DFT results

TM gives Hf2FeSi (Pmmn) (remark: doubtful: it includes the strain energy of another functional's geometry) a formation energy of -0.60 eV per atom.